* triclinic Cs6SbTe5O11F7 (space group P-1, #2): r2SCAN+rVV10 theoretical bandgap 4.13 eV